Calculated properties

amorphous InGaZnO4 of low density (5.53 g/cm³), O atom (bonded to 1 In, 1 Ga and 1 Zn; 3.84 Å from the defect) at interstitial H (charge -1; as H on metal; nearest metals Zn at 1.7 Å, In at 1.9 Å, Zn at 3.0 Å, Ga at 3.3 Å and Ga at 3.5 Å)
functional: LAK on r2SCAN geometries
remark: such values missed their lab check; a learned potential made the glass; usually not the lowest form at this charge
oxygen-17 quadrupolar coupling C_Q: 4.48 MHz